Compound  Symmetry  System  Method  Result
(11$\bar{2}$0) Zn$_5$SeTe$_4$ surface  R3m  d$_{slab}$ = 8.5 Å  r²SCAN  calculated band gap 2.22 eV
(0001) C40 VSi$_2$ surface  -  d$_{slab}$ = 6.4 Å  MACE-MPA-0 (machine-learned potential)  surface energy 1.87 J/m2
Fe3Co  Pmma  -  PET-OMat-S (machine-learned potential)  bulk modulus 156 GPa
AlScN$_2$  R$\bar{3}$m  -  DFT-LDA  calculated smallest direct gap 2.423 eV